Simulation summary

DFT (r2SCAN) gives a Zn atom (bonded to 4 O; 3.28 Å from the defect) at an O vacancy holding two H (charge +2; as one H on metal and a hydroxyl; the missing O was bonded to 2 Ga and 2 Zn; nearest metals Ga at 1.9 Å, Zn at 1.9 Å, Ga at 2.4 Å, Zn at 2.5 Å and Zn at 3.3 Å) in amorphous Ga-Zn oxide (Ga:Zn = 2:1) (remark: not checked against measurements; a learned potential made the glass; without the cell's charged background, about 0.2 eV higher per unit of positive charge; with the core hole its sign may differ) an initial-state ΔBE(Zn 1s) vs. the Zn mean in the defect-free film of 0.05 eV and an initial-state Zn 1s core-level shift (CLS) from the same atom's binding energy in the pristine structure of 0.02 eV.
DFT (r2SCAN) predicts that a Zn atom (neighbours O at 1.91, 1.93, 1.99 and 2.01 Å; nearest metal Zn at 2.95 Å; 3.49 Å from the defect) at an O vacancy (charge +2; the missing O was bonded to 2 In and 2 Zn; nearest metals Zn at 1.8 Å, In at 2.6 Å, Zn at 2.6 Å, In at 2.7 Å and In at 3.4 Å) in amorphous mixed oxide of indium, gallium and zinc in the atomic proportions 2:1:3 (remark: not checked against measurements; a learned potential made the glass; includes a lasting rearrangement of the glass; without the cell's charged background, about 0.2 eV higher per unit of positive charge; with the core hole its sign may differ) has an initial-state ΔBE(Zn 1s) vs. the Zn mean in the defect-free film of -0.44 eV and an initial-state Zn 1s core-level shift (CLS) from the same atom's binding energy in the pristine structure of -0.36 eV.
DFT (r2SCAN) predicts that a Zn atom (bonded to 4 O; 3.23 Å from the defect) at an O vacancy (charge 0; the missing O was bonded to 1 In, 1 Ga and 1 Zn; nearest metals Zn at 2.1 Å, In at 2.3 Å, Ga at 2.5 Å, Ga at 2.6 Å and Zn at 3.2 Å) in amorphous mixed oxide of indium, gallium and zinc in the atomic proportions 3:2:1 (remark: not checked against measurements; a learned potential made the glass; with the core hole its sign may differ) has an initial-state ΔBE(Zn 1s) vs. the Zn mean in the defect-free film of -0.18 eV and an initial-state Zn 1s core-level shift (CLS) from the same atom's binding energy in the pristine structure of -0.17 eV.
DFT (r2SCAN) predicts that a Zn atom (bonded to 4 O; 3.34 Å from the defect) at interstitial H (charge -1; as a hydroxyl; nearest metals Zn at 2.5 Å, In at 2.5 Å, Zn at 2.6 Å, In at 2.7 Å and Zn at 2.7 Å) in amorphous In-Zn oxide (In:Zn = 1:3) (remark: not checked against measurements; a learned potential made the glass; it may ionize in a larger cell; metals trap two of the electrons, and in HSE06 such forms are almost never as stable as charge +1; without the cell's charged background, about 0.2 eV higher per unit of positive charge; with the core hole its sign may differ) has an initial-state ΔBE(Zn 1s) vs. the Zn mean in the defect-free film of 0.31 eV and an initial-state Zn 1s core-level shift (CLS) from the same atom's binding energy in the pristine structure of 0.04 eV.
DFT (r2SCAN) gives a Zn atom (bonded to 4 O; 2.47 Å from the defect) at interstitial H (charge -1; as a hydroxyl; nearest metals Zn at 2.5 Å, Zn at 2.6 Å, Zn at 2.6 Å, Zn at 2.6 Å and In at 2.7 Å) in amorphous mixed oxide of indium, gallium and zinc in the atomic proportions 1:1:2 (remark: not checked against measurements; a learned potential made the glass; it may ionize in a larger cell; metals trap two of the electrons, and in HSE06 such forms are almost never as stable as charge +1; includes a lasting rearrangement of the glass; without the cell's charged background, about 0.2 eV higher per unit of positive charge; with the core hole its sign may differ) an initial-state ΔBE(Zn 1s) vs. the Zn mean in the defect-free film of -0.47 eV and an initial-state Zn 1s core-level shift (CLS) from the same atom's binding energy in the pristine structure of -0.76 eV.
DFT (r2SCAN) predicts that a Zn atom (bonded to 4 O; 3.41 Å from the defect) at an O vacancy (charge 0; the missing O was bonded to 1 In and 2 Zn; nearest metals Zn at 1.6 Å, Zn at 1.6 Å, In at 1.9 Å, Zn at 3.3 Å and Zn at 3.4 Å) in amorphous In-Zn oxide (In:Zn = 1:2) (remark: not checked against measurements; a learned potential made the glass; with the core hole its sign may differ) has an initial-state ΔBE(Zn 1s) vs. the Zn mean in the defect-free film of 0.05 eV and an initial-state Zn 1s core-level shift (CLS) from the same atom's binding energy in the pristine structure of -0.01 eV.
DFT (r2SCAN) predicts that a Zn atom (bonded to 4 O; 3.09 Å from the defect) at interstitial H (charge +1; as a hydroxyl; nearest metals Zn at 2.4 Å, Ga at 2.5 Å, Zn at 2.6 Å, Ga at 2.6 Å and Zn at 2.8 Å) in amorphous gallium-zinc oxide (1:5 Ga:Zn) (remark: not checked against measurements; a learned potential made the glass; without the cell's charged background, about 0.2 eV higher per unit of positive charge; with the core hole its sign may differ) has an initial-state ΔBE(Zn 1s) vs. the Zn mean in the defect-free film of -0.07 eV and an initial-state Zn 1s core-level shift (CLS) from the same atom's binding energy in the pristine structure of 0.17 eV.
DFT (r2SCAN) gives a Zn atom (bonded to 4 O; 3.50 Å from the defect) at interstitial H (charge -1; as H on metal; nearest metals Zn at 1.6 Å, Zn at 2.0 Å, Zn at 3.2 Å, Ga at 3.2 Å and Zn at 3.5 Å) in amorphous gallium-zinc oxide (1:1 Ga:Zn) (remark: not checked against measurements; a learned potential made the glass; usually not the lowest form at this charge; without the cell's charged background, about 0.2 eV higher per unit of positive charge; with the core hole its sign may differ) an initial-state ΔBE(Zn 1s) vs. the Zn mean in the defect-free film of -0.01 eV and an initial-state Zn 1s core-level shift (CLS) from the same atom's binding energy in the pristine structure of 0.08 eV.